Computed values

the gas-phase dissociative electron attachment e⁻ + RuCpH → RuCp⁻ + H / CCSD(T)//ωB97X-D3(BJ) (remark: not checked against measurements; some of this molecule's thresholds have a large triples correction; a ground state's spin is unsure) / thermodynamic energy threshold E<sub>thr</sub> at 0 K 2.75 eV